Simulation summary

- Na2GaAlO4 in I-4: hybrid DFT (HSE06) theoretical least direct gap 5.42 eV, theoretical band gap with spin-orbit coupling 5.28 eV
- CsLiCoSe₂ in I4̄m2, No. 119: hybrid DFT (HSE06) theoretical least direct gap 3.12 eV
- MnRhVSe₄ in P1, No. 1: hybrid DFT (HSE06) theoretical least direct gap 0.97 eV
- Na₃Sr₂EuBiAs₂ in Amm2, No. 38: hybrid DFT (HSE06) theoretical least direct gap 0.93 eV
- CdH10C8O12 in P-1: hybrid DFT (HSE06) theoretical least direct gap 4.10 eV, theoretical band gap with spin-orbit coupling 4.10 eV
- K₂Ca(SO₄)₂ in R3̄m, No. 166: hybrid DFT (HSE06) theoretical least direct gap 7.93 eV, theoretical band gap with spin-orbit coupling 7.93 eV
- PbMnPuO₅ in C2/c, No. 15: hybrid DFT (HSE06) theoretical least direct gap 1.66 eV
- SrCuTiSe₃ in Cmcm, No. 63: hybrid DFT (HSE06) theoretical least direct gap 1.63 eV
- Rb₂HfIBr₅ in I4mm, No. 107: r2SCAN+rVV10 theoretical least direct gap 3.01 eV, theoretical band gap with spin-orbit coupling 2.70 eV
- C₁₅H₁₆N₂O₃S in P1̄, No. 2: hybrid DFT (HSE06) theoretical least direct gap 3.75 eV, theoretical band gap with spin-orbit coupling 3.73 eV
- Cs₃Mn₂InCl₉ in P3̄m1, No. 164: hybrid DFT (HSE06) theoretical least direct gap 0.81 eV
- BiBSe₃O₉ in P2₁/c, No. 14: hybrid DFT (HSE06) theoretical least direct gap 4.81 eV, theoretical band gap with spin-orbit coupling 4.11 eV, theoretical least direct gap with spin-orbit coupling 4.16 eV
- pyrochlore Dy₂Tc₂O₇: hybrid DFT (HSE06) (remark: 4f levels left out) theoretical least direct gap 2.90 eV
- TlBiS2 in R-3m: GW (G0W0 from r2SCAN) theoretical least direct gap 0.93 eV, quasiparticle weight at valence top 0.76, quasiparticle weight at conduction bottom 0.79, theoretical band gap with spin-orbit coupling 0.40 eV, theoretical least direct gap with spin-orbit coupling 0.40 eV [lab value: band gap 0.4 eV]
- Na2AmAtO6 in R-3: hybrid DFT (HSE06) theoretical least direct gap 1.71 eV
- InCrS2 in Cm: hybrid DFT (HSE06) theoretical least direct gap 1.82 eV